First-principles data

With PET-MAD-S 1.6 (machine-learned potential), we obtain for monoclinic Hf<sub>3</sub>ZrGaSi (space group C2) a polycrystalline shear modulus in the Voigt-Reuss-Hill approximation of 73.39 GPa, a Young's modulus E in the Hill approximation of 179.7 GPa, a maximum zone-centre vibrational frequency of the computational cell of 304.9 cm⁻¹, an excess enthalpy over a mechanical mixture of I422 Zr<sub>4</sub>GaSi and I422 Hf<sub>4</sub>GaSi of 1.759 meV per atom, a Poisson's ratio from the Hill-averaged bulk and shear moduli of 0.224 and a longitudinal acoustic velocity (polycrystalline average) of 4.456 km s⁻¹.
Calculations on triclinic SnGe<sub>2</sub>C<sub>3</sub>Si<sub>2</sub> (space group P1) with DFT (PBEsol) yield a polycrystalline shear modulus in the Voigt-Reuss-Hill approximation of 100.2 GPa, a Young's modulus E in the Hill approximation of 243.5 GPa, a maximum zone-centre vibrational frequency of the computational cell of 740.8 cm⁻¹, an excess enthalpy over a mechanical mixture of I-4 SnGe<sub>5</sub>Si<sub>2</sub> and I-4 SnC<sub>5</sub>Si<sub>2</sub> of 79.22 meV per atom, a Poisson's ratio from the Hill-averaged bulk and shear moduli of 0.215 and an estimated Vickers hardness (empirical correlation) of 15.13 GPa.
Calculations on monoclinic ordered YSc<sub>2</sub>Al<sub>0.5</sub>In<sub>1.5</sub>N<sub>5</sub> (space group C2) with SevenNet-0 (machine-learned potential) yield a polycrystalline shear modulus in the Voigt-Reuss-Hill approximation of 81.64 GPa, a Young's modulus E in the Hill approximation of 211.5 GPa, a maximum zone-centre vibrational frequency of the computational cell of 600.0 cm⁻¹, an excess enthalpy over a mechanical mixture of C2/m YSc<sub>2</sub>In<sub>2</sub>N<sub>5</sub> and C2/m YSc<sub>2</sub>Al<sub>2</sub>N<sub>5</sub> of 8.241 meV per atom, a Poisson's ratio from the Hill-averaged bulk and shear moduli of 0.295 and a longitudinal acoustic velocity (polycrystalline average) of 6.933 km s⁻¹.
With PET-OMat-S (machine-learned potential), we obtain for orthorhombic La<sub>3</sub>Pd (space group Cmcm) a polycrystalline shear modulus in the Voigt-Reuss-Hill approximation of 14.96 GPa, a Young's modulus E in the Hill approximation of 38.63 GPa, a Poisson's ratio from the Hill-averaged bulk and shear moduli of 0.291, a longitudinal acoustic velocity (polycrystalline average) of 2.720 km s⁻¹, a v<sub>t</sub> (polycrystal) of 1.477 km s⁻¹ and a Debye temperature (elastic) of 155.1 K.